DFT results

Within r²SCAN molecular dynamics, the recoil ejection of Hf from the surface of initially bare amorphous HfO2, then modified (O replaced by 2 Br: 2.5 per nm²) (kick along the outward normal to the Hf atom, which has 3 Hf-O and 4 Hf-Br bonds to the surface and lies 1.62 Å below the highest atom, 1.19 nm² cell at 0 K) (remark: not checked against measurements; a learned potential made the glass) is found to have an outward kinetic energy left to the HfBr4 once it has escaped (estimated after a recoil of 12.94 eV) of 0.96 eV, an outward kinetic energy left to the HfBr4 once it has escaped (estimated after a recoil of 21.56 eV) of 6.44 eV and an outward kinetic energy left to the HfBr4 once it has escaped (estimated after a recoil of 30.49 eV) of 9.52 eV.